DFT results

Task: estimate the r²SCAN result for AlSrO2F (P21/m).
Answer: calculated band gap 4.84 eV

Q: What does HSE06 give for AlTaFe2 (P3m1)?
A: The calculated band gap is 0.00 eV.